First-principles data

ScZrZn2 (P4/mmm) by r2SCAN -> average interband dielectric loss factor ε″ over the 800–2500 nm band 21